First-principles data

At the SevenNet-0 (machine-learned potential) level, SrPbHfZrO6 (R3m) (remark: doubtful: the cell and its end members may not have kept one structure) shows a mixing energy relative to Pb2HfZrO6 and Sr2HfZrO6 in the R3m structure of 0.646 meV atom⁻¹.